[PET-OMat-S (machine-learned potential)] AlBN2, isolated sheet (remark: without LO-TO splitting): highest Γ-point phonon frequency = 1258 cm-1
[PET-OMat-S (machine-learned potential)] Co3RuSi8 (R-3m) (remark: without LO-TO splitting): highest Γ-point phonon frequency = 364 cm-1
[PBEsol+D3(BJ)] zinc-blende CdSe (F-43m), at 4 GPa (remark: without LO-TO splitting): highest Γ-point phonon frequency = 211 cm-1 [observed: CdSe (zincblende, F-43m) at ambient pressure: zone-centre TO phonon 169 cm⁻¹ (300 K)]
[SevenNet-l3i5 (machine-learned potential)] ZrAl2SrO6 (I-42m) (remark: without LO-TO splitting): highest Γ-point phonon frequency = 720 cm-1